First-principles data

At the r²SCAN level, orthorhombic Ca₂O₇Ru₂ (space group No. 46) shows a maximum atomic magnetic moment μ_max of 1.49 μ_B, a volume magnetization μ0M of 0.00 T and an energetic preference for ferromagnetism over the lowest-lying alternative ordering of -124.8 meV per magnetic atom.
At the r²SCAN level, monoclinic Ba₅C₂F₂ (space group No. 8) (remark: the magnetic order is undecided) shows a maximum atomic magnetic moment μ_max of 0.10 μ_B, a volume magnetization μ0M of 0.01 T and a spin polarization ratio at the Fermi energy (absolute value) of 42 %.
At the r²SCAN level, monoclinic O₆Ru₂Zr (space group No. 14) shows a maximum atomic magnetic moment μ_max of 1.03 μ_B, a volume magnetization μ0M of 0.00 T, a spin polarization ratio at the Fermi energy (absolute value) of 0.00 % and an energetic preference for ferromagnetism over the lowest-lying alternative ordering of -44 meV per magnetic atom.
According to r²SCAN, orthorhombic Co₂La₃Sn₆Tl (space group No. 65) (remark: the magnetic order is undecided) has a maximum atomic magnetic moment μ_max of 0.81 μ_B, a volume magnetization μ0M of 0.07 T, a spin polarization ratio at the Fermi energy (absolute value) of 20 % and an energetic preference for ferromagnetism over the lowest-lying alternative ordering of 1 meV per magnetic atom.
At the r²SCAN+rVV10 level, monoclinic S₅Ta₂ (space group No. 6) shows a maximum atomic magnetic moment μ_max of 0.33 μ_B, a volume magnetization μ0M of 0.01 T, a spin polarization ratio at the Fermi energy (absolute value) of 23 % and an energetic preference for ferromagnetism over the lowest-lying alternative ordering of -19 meV per magnetic atom.
At the r²SCAN level, trigonal LiMnOs₃ (space group No. 164) shows a maximum atomic magnetic moment μ_max of 3.72 μ_B and an energetic preference for ferromagnetism over the lowest-lying alternative ordering of -246 meV per magnetic atom.
At the r²SCAN+U+rVV10 level, monoclinic O₅SnV₂ (space group No. 14) shows a maximum atomic magnetic moment μ_max of 1.52 μ_B, a volume magnetization μ0M of 0.00 T and an energetic preference for ferromagnetism over the lowest-lying alternative ordering of -15 meV per magnetic atom.
At the r²SCAN level, trigonal CuFeIrO₅Sc (space group No. 156) shows a maximum atomic magnetic moment μ_max of 3.57 μ_B, a volume magnetization μ0M of 0.00 T and an energetic preference for ferromagnetism over the lowest-lying alternative ordering of -260.7 meV per magnetic atom.
At the r²SCAN+U level, monoclinic BaInNiO₄ (space group No. 14) (remark: the magnetic order is undecided) shows a maximum atomic magnetic moment μ_max of 1.27 μ_B, a volume magnetization μ0M of 0.13 T, a spin polarization ratio at the Fermi energy (absolute value) of 100 % and an energetic preference for ferromagnetism over the lowest-lying alternative ordering of 3 meV per magnetic atom.
At the r²SCAN level, TiPtCu2 (space group Pmm2) shows a maximum atomic magnetic moment μ_max of 0.39 μ_B, a volume magnetization μ0M of 0.00 T, a spin polarization ratio at the Fermi energy (absolute value) of 0.00 % and an energetic preference for ferromagnetism over the lowest-lying alternative ordering of -11 meV per magnetic atom.
According to r²SCAN+U+rVV10, triclinic F₆Hg₂Mn (space group No. 2) has a maximum atomic magnetic moment μ_max of 2.51 μ_B, a volume magnetization μ0M of 0.00 T and an energetic preference for ferromagnetism over the lowest-lying alternative ordering of -1 meV per magnetic atom.
At the r²SCAN level, trigonal Al₁₀FeMn (space group No. 149) shows a maximum atomic magnetic moment μ_max of 2.99 μ_B, a volume magnetization μ0M of 0.00 T, a spin polarization ratio at the Fermi energy (absolute value) of 0.00 % and an energetic preference for ferromagnetism over the lowest-lying alternative ordering of -70 meV per magnetic atom.